Simulation summary

At the GGA-PBEsol level, a 4-atom W cluster on bare AlN(10-10) (unreacted with the surface) (remark: the same calculation in r2SCAN+rVV10 missed its lab check) shows an energy of the heaped or upright form less the flat-lying form of 0.29 eV.